First-principles data

- monoclinic ZrO2 (space group P21/c), N on O's site next to Ta on Zr's site, charge -1, spin 1/2, on the O site with 4 Zr at a mean 2.21 Å, about C1 symmetry, nucleus: Zr with 6 O at 2.08 to 2.29 Å and 1 N at 2.12 Å, 3.93 Å from the atom with the most spin: DD-PBE0 on HSE06 geometries ∫(ρ↑ − ρ↓) dV over the atom's Voronoi cell 0.027 electrons
- α-quartz silicon dioxide, complex of sulfur replacing oxygen and phosphorus replacing silicon, charge 0, spin 1/2, about C1 symmetry, nucleus: P with 3 O at 1.59 to 1.63 Å and 1 S at 2.23 Å, part of the defect and with the most spin: DD-PBE0 on HSE06 geometries (remark: this charge is never the stable one) ∫(ρ↑ − ρ↓) dV over the atom's Voronoi cell 0.404 electrons